intermetallic Co5Fe3 [Cmmm, #65] | MACE-MPA-0 (machine-learned potential) (remark: without LO-TO splitting) | ω_max(Γ) 267 cm⁻¹
POF [P21], +1.2% uniaxial strain along [001] | rVV10 | atomic volume 16.0 Å3/atom
americium(III) oxybromide, isolated sheet, ε_biax = +0.75% in plane | DFT-HSE06 (remark: doubtful) | conduction band minimum below the vacuum level 4.41 eV
triiron aluminide [Fm-3m, #225], -1.2% uniaxial deformation along [111] | PBEsol+SOC | DOS near E_F (about ±0.2 eV) 0.899 states/eV per atom | highest spin magnetic moment among all atomic sites 2.286 μB | largest orbital moment magnitude on any atom 0.058 μB; vs experiment: unstrained Fe3Al (Fm-3m): ordered moment 1.46 μB (for Fe, Fe II site, average)